Calculated properties

At the PBEsol on r2SCAN geometries level, amorphous Ta39Al14N47 with one added Cu atom (starting positions at the largest voids, after relaxation, mean over sites) (remark: the same calculation in r2SCAN missed its lab check; a learned potential made the glass; single hops understate the barrier to diffusion) shows a lowest barrier for a single hop of 1.15 eV and an E_sol(TS) of the lowest-barrier hop, ref. bulk Cu of 2.39 eV.
According to RPBE on r2SCAN geometries, amorphous TaB2 with one added Ta atom (starting positions at the largest voids, after relaxation, mean over sites) (remark: the same calculation in r2SCAN missed its lab check; a learned potential made the glass; single hops understate the barrier to diffusion) has a lowest barrier for a single hop of 2.99 eV and an E_sol(TS) of the lowest-barrier hop, ref. bulk Ta of 2.95 eV.
According to PBEsol on r2SCAN geometries, an extra W atom in amorphous Ni50Ta50 (relaxed from the largest voids, mean over sites) (remark: the same calculation in r2SCAN missed its lab check; a learned potential made the glass; single hops understate the barrier to diffusion) has a lowest barrier for a single hop of 1.45 eV.
At the DFT-r2SCAN level, amorphous W39Si23N38 with one added Ir atom (starting positions at the largest voids, after relaxation, mean over sites) (remark: this method missed its lab check; a learned potential made the glass; the glass settled further at some sites; single hops understate the barrier to diffusion) shows a lowest barrier for a single hop of 1.63 eV and an E_sol(TS) of the lowest-barrier hop, ref. bulk Ir of 2.03 eV.
According to PBEsol on r2SCAN geometries, an extra Ag atom in amorphous Ti38B25N37 (relaxed from the largest voids, mean over sites) (remark: the same calculation in r2SCAN missed its lab check; a learned potential made the glass; single hops understate the barrier to diffusion) has a lowest barrier for a single hop of 1.29 eV and an E_sol(TS) of the lowest-barrier hop, ref. bulk Ag of 2.89 eV.
At the PBEsol on r2SCAN geometries level, an extra Rh atom in amorphous Ta4N5 (relaxed from the largest voids, mean over sites) (remark: the same calculation in r2SCAN missed its lab check; a learned potential made the glass; the glass settled further at some sites; single hops understate the barrier to diffusion) shows a lowest barrier for a single hop of 1.25 eV and an E_sol(TS) of the lowest-barrier hop, ref. bulk Rh of 1.43 eV.
At the RPBE on r2SCAN geometries level, amorphous W2C with one added Ir atom (starting positions at the largest voids, after relaxation, mean over sites) (remark: the same calculation in r2SCAN missed its lab check; a learned potential made the glass; the glass settled further at some sites; other atoms move most in some hops; single hops understate the barrier to diffusion) shows a lowest barrier for a single hop of 1.86 eV and an E_sol(TS) of the lowest-barrier hop, ref. bulk Ir of 2.38 eV.
According to PBEsol on r2SCAN geometries, an extra Na atom in amorphous Ti42C17N41 (relaxed from the largest voids, mean over sites) (remark: the same calculation in r2SCAN missed its lab check; a learned potential made the glass; single hops understate the barrier to diffusion) has a lowest barrier for a single hop of 0.93 eV and an E_sol(TS) of the lowest-barrier hop, ref. bulk Na of 0.68 eV.
According to DFT-r2SCAN, an extra Ru atom in amorphous Cu50Zr50 (relaxed from the largest voids, mean over sites) (remark: this method missed its lab check; a learned potential made the glass; some hops end in hardly any well; single hops understate the barrier to diffusion) has a lowest barrier for a single hop of 0.63 eV.
According to DFT-r2SCAN, amorphous Zr41Si11N48 with one added Al atom (starting positions at the largest voids, after relaxation, mean over sites) (remark: this method missed its lab check; a learned potential made the glass; the glass settled further at some sites; single hops understate the barrier to diffusion) has a lowest barrier for a single hop of 1.50 eV and an E_sol(TS) of the lowest-barrier hop, ref. bulk Al of 1.43 eV.
According to DFT-r2SCAN, amorphous MoN with one added Ti atom (starting positions at the largest voids, after relaxation, mean over sites) (remark: this method missed its lab check; a learned potential made the glass; single hops understate the barrier to diffusion) has a lowest barrier for a single hop of 1.45 eV and an E_sol(TS) of the lowest-barrier hop, ref. bulk Ti of -0.83 eV.
At the DFT-r2SCAN level, an extra Ta atom in amorphous Ta50C25N25 (relaxed from the largest voids, mean over sites) (remark: this method missed its lab check; a learned potential made the glass; a lower path may be missing; the glass settled further at some sites; other atoms move most in some hops; single hops understate the barrier to diffusion) shows a lowest barrier for a single hop of 2.64 eV and an E_sol(TS) of the lowest-barrier hop, ref. bulk Ta of 2.42 eV.
At the PBEsol on r2SCAN geometries level, amorphous Ru50Zr50 with one added W atom (starting positions at the largest voids, after relaxation, mean over sites) (remark: the same calculation in r2SCAN missed its lab check; a learned potential made the glass; other atoms move most in some hops; single hops understate the barrier to diffusion) shows a lowest barrier for a single hop of 1.10 eV.
At the PBEsol on r2SCAN geometries level, amorphous Ru50Ti50 with one added Mo atom (starting positions at the largest voids, after relaxation, mean over sites) (remark: the same calculation in r2SCAN missed its lab check; a learned potential made the glass; single hops understate the barrier to diffusion) shows a lowest barrier for a single hop of 1.31 eV.
According to DFT-r2SCAN, amorphous W2N with one added Pd atom (starting positions at the largest voids, after relaxation, mean over sites) (remark: this method missed its lab check; a learned potential made the glass; single hops understate the barrier to diffusion) has a lowest barrier for a single hop of 1.76 eV and an E_sol(TS) of the lowest-barrier hop, ref. bulk Pd of 2.13 eV.
According to RPBE on r2SCAN geometries, amorphous Ta4N5 with one added Pt atom (starting positions at the largest voids, after relaxation, mean over sites) (remark: the same calculation in r2SCAN missed its lab check; a learned potential made the glass; other atoms move most in some hops; some hops end in hardly any well; single hops understate the barrier to diffusion) has a lowest barrier for a single hop of 1.55 eV and an E_sol(TS) of the lowest-barrier hop, ref. bulk Pt of 1.88 eV.
At the PBEsol on r2SCAN geometries level, amorphous MoN with one added Rh atom (starting positions at the largest voids, after relaxation, mean over sites) (remark: the same calculation in r2SCAN missed its lab check; a learned potential made the glass; the glass settled further at some sites; some hops end in hardly any well; single hops understate the barrier to diffusion) shows a lowest barrier for a single hop of 1.23 eV and an E_sol(TS) of the lowest-barrier hop, ref. bulk Rh of 1.84 eV.
At the PBEsol on r2SCAN geometries level, amorphous Ti42C17N41 with one added Ag atom (starting positions at the largest voids, after relaxation, mean over sites) (remark: the same calculation in r2SCAN missed its lab check; a learned potential made the glass; the glass settled further at some sites; single hops understate the barrier to diffusion) shows a lowest barrier for a single hop of 0.97 eV and an E_sol(TS) of the lowest-barrier hop, ref. bulk Ag of 2.22 eV.
At the DFT-r2SCAN level, amorphous W50Si20N30 with one added W atom (starting positions at the largest voids, after relaxation, mean over sites) (remark: this method missed its lab check; a learned potential made the glass; the glass settled further at some sites; other atoms move most in some hops; single hops understate the barrier to diffusion) shows a lowest barrier for a single hop of 1.74 eV and an E_sol(TS) of the lowest-barrier hop, ref. bulk W of 2.36 eV.
At the DFT-r2SCAN level, amorphous TiSi with one added Si atom (starting positions at the largest voids, after relaxation, mean over sites) (remark: this method missed its lab check; a learned potential made the glass; single hops understate the barrier to diffusion) shows a lowest barrier for a single hop of 0.97 eV and an E_sol(TS) of the lowest-barrier hop, ref. bulk Si of 1.36 eV.
At the RPBE on r2SCAN geometries level, amorphous Ru50Ta50 with one added W atom (starting positions at the largest voids, after relaxation, mean over sites) (remark: the same calculation in r2SCAN missed its lab check; a learned potential made the glass; some hops end in hardly any well; single hops understate the barrier to diffusion) shows a lowest barrier for a single hop of 1.49 eV.
At the DFT-r2SCAN level, amorphous W64B20N16 with one added Ru atom (starting positions at the largest voids, after relaxation, mean over sites) (remark: this method missed its lab check; a learned potential made the glass; single hops understate the barrier to diffusion) shows a lowest barrier for a single hop of 1.96 eV and an E_sol(TS) of the lowest-barrier hop, ref. bulk Ru of 2.59 eV.
At the RPBE on r2SCAN geometries level, amorphous NbN with one added Rh atom (starting positions at the largest voids, after relaxation, mean over sites) (remark: the same calculation in r2SCAN missed its lab check; a learned potential made the glass; the glass settled further at some sites; single hops understate the barrier to diffusion) shows a lowest barrier for a single hop of 1.63 eV and an E_sol(TS) of the lowest-barrier hop, ref. bulk Rh of 1.96 eV.
At the PBEsol on r2SCAN geometries level, amorphous Pd80Si20 with one added Mo atom (starting positions at the largest voids, after relaxation, mean over sites) (remark: the same calculation in r2SCAN missed its lab check; a learned potential made the glass; the electronic state varies in some hops; single hops understate the barrier to diffusion) shows a lowest barrier for a single hop of 0.97 eV.
According to PBEsol on r2SCAN geometries, an extra Cu atom in amorphous Ti42Si8N50 (relaxed from the largest voids, mean over sites) (remark: the same calculation in r2SCAN missed its lab check; a learned potential made the glass; single hops understate the barrier to diffusion) has a lowest barrier for a single hop of 1.07 eV and an E_sol(TS) of the lowest-barrier hop, ref. bulk Cu of 1.54 eV.
At the DFT-r2SCAN level, amorphous W2N with one added Hf atom (starting positions at the largest voids, after relaxation, mean over sites) (remark: this method missed its lab check; a learned potential made the glass; single hops understate the barrier to diffusion) shows a lowest barrier for a single hop of 2.26 eV and an E_sol(TS) of the lowest-barrier hop, ref. bulk Hf of 0.83 eV.
At the DFT-r2SCAN level, amorphous Ru50Ta50 with one added Na atom (starting positions at the largest voids, after relaxation, mean over sites) (remark: this method missed its lab check; a learned potential made the glass; single hops understate the barrier to diffusion) shows a lowest barrier for a single hop of 1.64 eV.
At the RPBE on r2SCAN geometries level, amorphous MoN with one added Si atom (starting positions at the largest voids, after relaxation, mean over sites) (remark: the same calculation in r2SCAN missed its lab check; a learned potential made the glass; some hops end in hardly any well; single hops understate the barrier to diffusion) shows a lowest barrier for a single hop of 1.54 eV and an E_sol(TS) of the lowest-barrier hop, ref. bulk Si of 1.52 eV.
At the PBEsol on r2SCAN geometries level, amorphous Ru70Ta30 with one added W atom (starting positions at the largest voids, after relaxation, mean over sites) (remark: the same calculation in r2SCAN missed its lab check; a learned potential made the glass; some hops end in hardly any well; single hops understate the barrier to diffusion) shows a lowest barrier for a single hop of 2.01 eV.
At the PBEsol on r2SCAN geometries level, an extra Mo atom in amorphous Ta2N (relaxed from the largest voids, mean over sites) (remark: the same calculation in r2SCAN missed its lab check; a learned potential made the glass; other atoms move most in some hops; some hops don't start from their lowest state; single hops understate the barrier to diffusion) shows a lowest barrier for a single hop of 1.68 eV and an E_sol(TS) of the lowest-barrier hop, ref. bulk Mo of 2.05 eV.
At the PBEsol on r2SCAN geometries level, amorphous Ru72B28 with one added Ru atom (starting positions at the largest voids, after relaxation, mean over sites) (remark: the same calculation in r2SCAN missed its lab check; a learned potential made the glass; other atoms move most in some hops; a lower path may be missing; single hops understate the barrier to diffusion) shows a lowest barrier for a single hop of 1.87 eV.
At the RPBE on r2SCAN geometries level, amorphous Ta40W35Si25 with one added Rh atom (starting positions at the largest voids, after relaxation, mean over sites) (remark: the same calculation in r2SCAN missed its lab check; a learned potential made the glass; other atoms move most in some hops; the glass settled further at some sites; single hops understate the barrier to diffusion) shows a lowest barrier for a single hop of 1.26 eV and an E_sol(TS) of the lowest-barrier hop, ref. bulk Rh of 0.83 eV.